We ran time-dependent r²SCAN on Bi12RuO20 (I23) and found that its main peak of electron energy loss by TDDFT is 19.3 eV. When yttrium hexaboride (YB6) (Pm-3m) is calculated with time-dependent r²SCAN, the main peak of electron energy loss by TDDFT is 20.9 eV. When cobalt distannide (CoSn2) (I4/mcm) is calculated with time-dependent r²SCAN, the main peak of electron energy loss by TDDFT is 16.0 eV. We ran time-dependent r²SCAN on CoRu (Pmma) and found that its main peak of electron energy loss by TDDFT is 29.8 eV. When BFe6Si2 (P-62m) is calculated with time-dependent r²SCAN, the main peak of electron energy loss by TDDFT is 23.2 eV. We ran time-dependent r²SCAN on FeIr7 (Fm-3m) and found that its main peak of electron energy loss by TDDFT is 33.9 eV. When UIr3B2 (P6/mmm) is calculated with time-dependent r²SCAN, the main peak of electron energy loss by TDDFT is 31.7 eV. When wurtzite ZnO (P63mc) is calculated with time-dependent r²SCAN, the main peak of electron energy loss by TDDFT is 19.5 eV. When As3O7Ru (C222_1) is calculated with time-dependent r²SCAN, the main peak of electron energy loss by TDDFT is 24.0 eV. When AlB2-type scandium diboride is calculated with time-dependent r²SCAN, the main peak of electron energy loss by TDDFT is 20.9 eV. When B4CrGd (Pbam) is calculated with time-dependent r²SCAN, the main peak of electron energy loss by TDDFT is 21.1 eV. We ran time-dependent r²SCAN on CuS8Sn4 (F-43m) and found that its main peak of electron energy loss by TDDFT is 18.2 eV. We ran time-dependent r²SCAN on AlSiCN (P3m1) and found that its main peak of electron energy loss by TDDFT is 22.2 eV. When FeSi (Pm-3m) is calculated with time-dependent r²SCAN, the main peak of electron energy loss by TDDFT is 24.7 eV. When NaLi2Ag2 (P4/mmm) is calculated with time-dependent r²SCAN, the main peak of electron energy loss by TDDFT is 8.3 eV. When YWB4 (Pbam) is calculated with time-dependent r²SCAN, the main peak of electron energy loss by TDDFT is 21.3 eV. When Li2Si3Sm2 (Cmcm) is calculated with time-dependent r²SCAN, the main peak of electron energy loss by TDDFT is 15.3 eV. We ran time-dependent r²SCAN on Y5Ru2O12 (C2/m) and found that its main peak of electron energy loss by TDDFT is 36.8 eV. When NdIr2B2 (Fddd) is calculated with time-dependent r²SCAN, the main peak of electron energy loss by TDDFT is 31.1 eV. When MnFe (Pm-3m) is calculated with time-dependent r²SCAN, the main peak of electron energy loss by TDDFT is 23.0 eV. We ran time-dependent r²SCAN on B1 barium monosulfide and found that its main peak of electron energy loss by TDDFT is 24.6 eV. When CaAgSb (Pnma) is calculated with time-dependent r²SCAN, the main peak of electron energy loss by TDDFT is 13.6 eV. We ran time-dependent r²SCAN on LuMnSi (Pnma) and found that its main peak of electron energy loss by TDDFT is 17.4 eV. We ran time-dependent r²SCAN on Y2NpS3 (I4/mmm) and found that its main peak of electron energy loss by TDDFT is 18.3 eV.